First-principles data

IrCu2 (space group P-3m1), -3% biaxial strain in the (0001) plane | DFT-PBE | lowest zone-centre optic mode frequency (negative when imaginary): 81.97 cm^-1